Calculated properties

[a photodiode's simulation (drift-diffusion, with G0W0's gap and AMSET on r2SCAN's bands)] Se₂TeZn₃ (space group Cc), wavelength: 580, thickness: 500, diameter: 5, bias: 0, gap: G0W0, bands: semilocal: QE at 580 nm = 0.00 %, bandwidth × quantum efficiency = 0.00 GHz